At the HSE06 level, Co substituting for W in hP12-WB2 [P63/mmc] (1 in 16) (remark: doubtful) shows a substitution energy of 1.67 eV.
According to PET-OMAD-S (machine-learned potential), an In substitutional on Hg (InHg) in HgCu2SiSTe3 [Cm, #8] (1 in 4) has a substitution energy of -0.01 eV.
At the PET-OMat-S (machine-learned potential) level, a Hf substitutional on Ti (HfTi) (site 1 of 2) in Co3Ti [C2/m, #12] (1 in 9) shows a substitution energy of 0.29 eV.
According to r²SCAN+SOC, Cd substituting for Zn (site 6 of 6) in ZnO [P3m1] (1 in 18) has a substitution energy of 1.13 eV.
At the r2SCAN level, an As substitutional on N (AsN) in AgNCO [P2_1/m, #11] (1 in 8) (remark: doubtful: it includes the strain energy of another functional's geometry) shows a substitution energy of 1.30 eV.
At the HSE06 level, Cu substituting for Fe in FeAlGe [P42/mmc] (1 in 8) shows a substitution energy of -0.62 eV.
According to PET-OMat-S (machine-learned potential), a Re substitutional on Ag (ReAg) in chalcopyrite InAgSe2 [I-42d, #122] (1 in 10) has a substitution energy of 3.61 eV.
According to MACE-MPA-0 (machine-learned potential), a P substitutional on C (PC) in Al2Ta3C [P4_132, #213] (1 in 4) has a substitution energy of 0.81 eV.
At the r2SCAN level, an O substitutional on N (ON) (site 8 of 8) in GaInN2 [Cm, #8] (1 in 16) shows a substitution energy of -1.64 eV.
According to r²SCAN+D3(BJ)+SOC, Cd substituting for Ag in CaAgBi [Cmc21] (1 in 8) (remark: doubtful: it includes the strain energy of another functional's geometry) has a substitution energy of 0.72 eV.
At the r²SCAN+SOC level, Rh substituting for Ir in LaIr2B2N [I4/mmm] (1 in 10) shows a substitution energy of -0.06 eV.
At the BEEF-vdW level, Zr substituting for Ti in Ti3AlC [Pm-3m] (1 in 24) shows a substitution energy of 0.38 eV.